{"formula": "ordered LiTa0.5Nb0.5O3", "sg": "R-3", "case": "-1% uniaxial strain along [11-20]", "xc": "PBEsol", "remark": "doubtful", "average electron effective mass [mₑ]": 0.61}
{"formula": "ScAl2BN4", "sg": "Cm", "xc": "PBE+D3(BJ)", "remark": "doubtful", "average electron effective mass [mₑ]": 1.23}